Calculated properties

Calculations on In3HfSc2(101) (space group P4/mmm) (film thickness 6.1 Å) with rev-vdW-DF2 (remark: doubtful: it includes the strain energy of another functional's geometry) yield a surface energy of 1.5 J/m². With r2SCAN+SOC, we obtain for the (001) surface of YInGaN3 (space group P21) (10.6 Å film) an electron affinity of 2.2 eV. With DFT (PBEsol), we obtain for MgCs2I4 (space group I4/mmm) (remark: without LO-TO splitting) a top optical phonon of 190 cm⁻¹. With r2SCAN meta-GGA, we obtain for a substitutional Rb impurity at the Ba site (Rb(Ba)) in monoclinic TaBiBa2O6 (substituted fraction x = 1/8) a substitution energy of 3.5 eV. With LAK, we obtain for Pb2Cd2SnSe5 (space group R-3m) a theoretical band gap of 0.8 eV. With r2SCAN meta-GGA, we obtain for a substitutional Be impurity at the Si site (Be(Si)) in TaSi2 (space group P3112) (substituted fraction x = 1/18) a substitution energy of 0.4 eV. With r2SCAN meta-GGA, we obtain for a neutral Ta monovacancy (V(Ta)) (9-fold site) in Cu2Ta3 (space group I4/mmm) (periodic cell with 25 atoms) a density of states within about 0.4 eV of the Fermi level of 0.633 states/eV per atom. Calculations on FeLa3C3(100) (space group Cmcm) (film thickness 8.6 Å) with HSE06 hybrid DFT yield a density of states within about 0.2 eV of the Fermi level of 0.276 states/eV per atom, a spin polarisation near the Fermi level of 62.72 % and a largest spin moment on one atom of 1.843 μB. Calculations on a substitutional La impurity at the Hf site (La(Hf)) in Zn3Hf3N (space group Fd-3m) (substituted fraction x = 1/12) with r2SCAN meta-GGA yield a substitution energy of 1.7 eV. Calculations on a neutral H interstitial in Ba2Pd3AgSb4 (space group P-4m2) (30-atom cell) with r2SCAN meta-GGA yield a density of states within about 0.4 eV of the Fermi level of 0.395 states/eV per atom. With MACE-MPA-0 (machine-learned potential), we obtain for GaRu3Ti2(10-10) (space group P-3m1) (film thickness 11.1 Å) a surface energy of 2.6 J/m². With DFT-LDA, we obtain for CrInCs2I6 (space group Fm-3m) (remark: not the ground state; doubtful: it includes the strain energy of another functional's geometry) an energy of formation of -1.2 eV per atom. Calculations on WV (space group Pm-3m) with MGGAC yield a density of states within about 0.4 eV of the Fermi level of 0.891 states/eV per atom. With LDA+U, we obtain for V2Al2O7(001) (space group C2/c) (film thickness 4.8 Å) a net moment of 0.2 μB per atom. With r2SCAN+SOC, we obtain for PdTa5(110) (space group P4/mmm) (film thickness 9.3 Å) a density of states within about 0.2 eV of the Fermi level of 1.013 states/eV per atom. With r2SCAN+SOC, we obtain for Mo2Zr2C3(11-20) (space group R3m) (film thickness 6.3 Å) a density of states within about 0.2 eV of the Fermi level of 0.620 states/eV per atom.